Simulation summary

* InGa3BBi5 in R3m: DFT (LDA) volume per atom 29.6 Å³/atom
* NaLiBe2P2 in P-3m1: LC-ωPBE volume per atom 15.1 Å³/atom